According to PBEsol on r2SCAN+rVV10 geometries, a suspended 6-cation-layer-thick TiO₂ membrane cut parallel to the (112) plane of anatase (I41/amd) (adsorbate density 1 HF/29 Å² on each face) (remark: not checked against measurements; these methods wrongly put other TiO2 phases below rutile) has a formation energy from bulk rutile (P42/mnm) and free HF molecules at 0 K of -45.8 meV per cation and an excess energy of the underlying bulk polymorph over bulk rutile (P42/mnm) of -63.4 meV per cation.